amorphous-phase ZrO2, reaction Zr-O + HCl → Zr-Cl + H-O of one molecule with one Zr-O bond, before exposure to the molecule, at a single typical 2.18 Å bond, target Zr 7-fold coordinated by O, leaving O 3-fold by Zr at 102° and 103° to the bond; r²SCAN+rVV10 (remark: a learned potential made the glass); net charge on the attacked Zr by Bader partitioning 2.66 e; Bader charge of the leaving oxygen -1.29 e
a-In-Ga-O (cation ratio In:Ga = 2:1), O atom (bonded to 3 In; 3.51 Å from the defect) at an O vacancy holding one H (charge +1; as H on metal; the missing O was bonded to 1 In and 2 Ga; nearest metals Ga at 2.1 Å, Ga at 2.5 Å, In at 3.1 Å, Ga at 3.2 Å and Ga at 3.6 Å); HSE06 on r²SCAN geometries (remark: such values missed their lab check; a learned potential made the glass); ¹⁷O QCC (C_Q) 6.37 MHz
Al(CH3)2I(a) → Al(CH3)2(a) + I(a) on the Al-terminated (110) face of Al3Ti; harmonic transition-state theory on RPBE//rev-vdW-DF2 (remark: no saddle, as the path falls straight to the products; further bonds break past the saddle); log10 of the site-normalized backward rate constant in s⁻¹ at unit coverages, 300 °C 10.0; log10 of the probability of reaction per surface impingement from the gas at 300 °C -2.6
hydroxylated monoclinic HfO2(-111) surface (2.3 terminal OH/nm², 2.3 bridging OH/nm²), surface Hf atom (bonded to 6 O, and to Cl of the adsorbate; 1.7 Å below the adsorbate-free surface's top heavy atom; one of 2 alike) beside the adsorbed product of the step O-H* + HfCl4 → O-HfCl3* + HCl, adsorbate coverage of 0.76 per nm²; HSE06 ΔSCF on r²SCAN+rVV10 geometries (remark: its lab check passed, but had no case like this; its calibration, in a metal, may not carry over; the product may have lower forms; less sure for a transition metal in a compound); BE(Hf 4f7/2) relative to E_vac of the surface prior to adsorption (single-line experimental calibration) 21.46 eV
amorphous-phase Si2N2O, one He atom, closest guest–host pair He···O at 2.04 Å, in one cell's bottleneck, bounded by a ring of 7 Si, 6 N and 1 O and centred 1.91 Å from the nearest atom of the glass without the guest; rev-vdW-DF2 on r²SCAN+rVV10 geometries (remark: not checked against measurements; a learned potential made the glass); permeation barrier (highest point on the lowest-barrier path through the glass, relative to the free gas) 0.99 eV; migration energy E_m (deepest site to the peak of the lowest-barrier path across the glass) 0.88 eV
interstitial H near the interface of amorphous HfO2 on amorphous In2O3, 0.5 Å into the amorphous HfO2 from interface 2, bonded to 1 O at charge +1, bonded to 2 In at charge -1; HISS (remark: one site in one model; one charge is only metastable; its depth differs with its charge; the same calculation in HSE06 missed its lab check); +1/0 CTL referenced to the VBM of amorphous In2O3 6.10 eV; +1/-1 CTL referenced to the VBM of amorphous In2O3 4.00 eV
amorphous InGaZnO4 of low density (4.75 g/cm³), Zn atom (bonded to 3 O at 1.81 to 2.01 Å), defect-free, quenched sample 8; HSE06 on r²SCAN geometries (remark: such values missed their lab check; a learned potential made the glass; the sign means little, as η is near 1); ⁶⁷Zn NMR quadrupolar coupling parameter C_Q -50.3 MHz
CHCHCHCCHCHO* → CHCHCHCCHCO* + H* on Ir(111); rev-vdW-DF2; C-H bond length in the transition state (breaking bond) 1.34 Å; imaginary frequency of the transition state (magnitude, rigid slab) 114 cm^-1; total net Bader charge of the adsorbed species in the TS geometry -0.55 e; zero-point energy correction to the forward activation energy -0.10 eV
the aqueous equilibrium C9H8NO⁺ ⇌ C9H7NO + H⁺, ligand, in any protonation state: 8-hydroxyquinolinate; PBE0-D3(BJ)/SMD//B3LYP-D4 with 12 explicit outer waters (remark: the method's mean absolute error on like measurements is 1.6 log units); negative base-10 logarithm of the acid dissociation constant at 25 °C 4.9
CCCHO* → CCCO* + H* on Ru(10-15); harmonic transition-state theory on r²SCAN+rVV10//rev-vdW-DF2 (remark: the same calculation in rev-vdW-DF2 missed its lab check on barriers); log10 k_fwd (s⁻¹) at 200 °C 8.1; log10 k_fwd (s⁻¹) at 300 °C 9.1; log10 k_fwd (s⁻¹) at 400 °C 9.8; log10 of the site-normalized backward rate constant in s⁻¹ at unit coverages, 300 °C 6.3
wurtzite GaN with Sc on 25% of the cation sites, (0001) film at -3% biaxial strain, one quasi-random Ga36Sc12N48 cell; DFT-r2SCAN (remark: the same calculation in r2SCAN+rVV10 missed its lab check); optical dielectric constant normal to the c-axis 5.55; ion-clamped dielectric constant parallel to c 5.82
a-InGaZnO (In:Ga:Zn = 2:2:1), Zn atom (bonded to 5 O at 1.99 to 2.43 Å), undefected host, quenched structure no. 6; LAK on r²SCAN geometries (remark: such values missed their lab check; a learned potential made the glass); ⁶⁷Zn NMR quadrupolar coupling parameter C_Q -22.3 MHz
the gas-phase reaction La(vinyl)Cl2 → LaCl2 + vinyl; ωB97M-V//PBE0-D3(BJ) (remark: not checked against measurements); bond dissociation enthalpy at 298 K 348.4 kJ/mol; ΔG_rxn at 298 K and 1 bar 300 kJ/mol; ΔG_rxn at 500 K and 1 bar 265 kJ/mol; ΔG_rxn at 700 K and 1 bar 230 kJ/mol
gas-phase dissociation ZnEt(CF3)⁺ → ZnEt + CF3⁺; ωB97M-V//ωB97X-D3(BJ) (remark: not checked against measurements); dissociation energy (T = 0 K) 2.93 eV
Al(iPr-amd)Cl2 adsorbed on Al-terminated θ-CuAl2(001), iPr-amd: N,N'-diisopropylacetamidinate; r²SCAN+rVV10//rev-vdW-DF2 (remark: the same calculation in rev-vdW-DF2 missed its lab check); adsorption energy E_ads (negative = bound) -1.48 eV; formation energy w.r.t. Al(s) + CH4(g) + NH3(g) + HCl(g) + H2(g) 2.29 eV
otherwise clean Si(001)-(2×1) surface, band of the scissor of SiH2 bonded to Ge and Si (one mode per cell) at the reacting site before the step SiH2* → SiH* + H* (bridging neighbouring atoms of two dimers in one row (Si and Ge)), computational cell 2.4 nm² in area; r²SCAN+rVV10; harmonic frequency 907 cm^-1; vibrational wavenumber in the harmonic approximation with hydrogen exchanged for deuterium 657 cm^-1